First-principles data

Compound & Space group & Theory & Result \\
\hline
EuHo$_2$S$_4$ & Pnma & r2SCAN meta-GGA & C$_{44}$ 45.1 GPa; C$_{55}$ 26.8 GPa; C$_{66}$ 34.3 GPa \\
IrInSn & F$\bar{4}$3m & r2SCAN meta-GGA & ⟨V$_{Bader}$⟩(Ir) 24.9 Å^3; ⟨V$_{Bader}$⟩(In) 18.4 Å^3; ⟨V$_{Bader}$⟩(Sn) 20.6 Å^3 \\
Ti$_5$MoAl$_2$ & I4/mmm & r2SCAN meta-GGA & d$_{NN}$(Ti–Mo) 2.74 Å; closest Ti–Ti contact distance 2.74 Å; d$_{NN}$(Ti–Al) 2.80 Å \\
Li$_2$CeS$_3$ & C2/c & r2SCAN meta-GGA & DOS effective mass m$_d$* of the conduction band 34 m_e; effective density of states in the conduction band at room temperature 5.1e+21 per cm³; energy separation to the next conduction band 0.00 eV; m$_h$* 1.0 m_e; hole density-of-states effective mass 1.4 m_e; N$_v$ at room temperature 4.2e+19 per cm³ \\
SrHg$_2$Cl$_6$ & C2/m & r2SCAN with spin–orbit coupling & valence-band spin-splitting energy 0.00 meV; valence-band spin-splitting strength α$_v$ 0.00 eV Å; spin splitting of the conduction band 0.00 meV; spin-splitting parameter α of the conduction band 0.00 eV Å \\
Y2Pd5Sn2 & P4/mmm & r2SCAN meta-GGA & calculated E$_g$ 0.00 eV \\
Pu$_2$NaK$_3$O$_9$ & P-3m1 & r2SCAN shifted to the HSE06 gap & refractive index extrapolated to infinite wavelength 2.17; high-frequency dielectric constant ε$_∞$ 4.71; real part of the complex refractive index at 589 nm 2.34; long-wavelength birefringence 0.016; birefringence value (Δn) at λ = 589 nm 0.027; constringence 7.5 \\
Mn$_2$Si & I4/mmm & r2SCAN meta-GGA & incompressibility 119 GPa \\
CuCoPu2O8 & Cmmm & r2SCAN+U & hole effective mass along the c axis 2.0 m_e; m$_h$* along a 3.2 m_e \\
2H-CuGaO$_2$ & - & r2SCAN meta-GGA & ⟨V$_{Bader}$⟩(Cu) 14.2 Å^3; ⟨V$_{Bader}$⟩(Ga) 6.9 Å^3; ⟨V$_{Bader}$⟩(O) 11.2 Å^3 \\
Sc4Co7Si6 & Im-3m & r2SCAN meta-GGA & ⟨V$_{Bader}$⟩(Sc) 9.7 Å^3; ⟨V$_{Bader}$⟩(Co) 13.4 Å^3; ⟨V$_{Bader}$⟩(Si) 15.3 Å^3 \\
C15H9NO6 & P21/m & r2SCAN+rVV10 & E$_{form}$ -0.17 eV/atom \\
LaCu4Si2 & Cmmm & r2SCAN meta-GGA & absorption cross section per unit volume of a small sphere in water from 400 to 700 nm 19 μm²/μm³; absorption cross section per unit volume of a small sphere in water from 700 to 1350 nm 6.9 μm²/μm³ \\
La$_{12}$Pd$_5$In & Immm & r2SCAN meta-GGA & volume per atom 31.0 Å3/atom \\
Heusler NdCu2In & - & r2SCAN meta-GGA & per-atom electron population of the occupied In(5p) states 2.5; normalized first moment of the occupied In 5p projected density of states about E$_F$ -2.23 eV \\
rhodonite (CaMn$_4$Si$_5$O$_{15}$) & - & r2SCAN+U & N$_v$ at room temperature 3.5e+20 per cm³; spacing between the uppermost valence band and the next one of like spin 0.03 eV; absolute VBM↑–VBM↓ separation 0.07 eV \\
HgCr2(P2O7)2 & P-1 & r2SCAN+U & magnetic moment per atom 0.00 μB/atom \\
Tb$_2$GeNbN$_5$ & Cmc2$_1$ & r2SCAN meta-GGA & volume per atom 12.2 Å3/atom \\
C10H10O4S2 & P-1 & r2SCAN+rVV10 shifted to the HSE06 gap & direct optical absorption onset E$_{onset}$ at 1 μm⁻¹ 4.00 eV; calculated offset of the absorption onset above the band gap 0.17 eV; direct optical absorption onset E$_{onset}$ at 10 μm⁻¹ 4.07 eV; direct contribution to the absorption coefficient at 589 nm 0.00 per μm; η$_{max}$ of an ideal 0.5 μm thick solar cell (direct transitions only) 0.0 % \\
I$_2$O$_5$ & P2$_1$/c & r2SCAN meta-GGA & hole mass 4° off the bc-plane normal 2.6 m_e; m$_h$* along b 5.2 m_e; effective mass of holes at 4° to the c-axis 12 m_e \\
VN$_3$S$_2$Cl$_2$ & P$\bar{1}$ & HSE06 hybrid DFT & calculated E$_g$^dir 1.81 eV; calculated SOC-corrected band gap 1.73 eV \\
Ac(OH)$_2$Cl & Pnma & r2SCAN shifted to the HSE06 gap & refractive index along the a axis at 589 nm 1.80; refractive index at 589 nm for light polarized along b 1.80; refractive index along the c axis at 589 nm 1.79 \\
Mg$_3$P$_2$ & P$\bar{3}$m1 & r2SCAN meta-GGA & m$_n$* parallel to the (001) plane 0.41 m_e; effective mass of electrons along the crystallographic c axis 0.26 m_e \\
CsMgUF$_6$ & Imma & r2SCAN+U & volume per atom 17.2 Å3/atom \\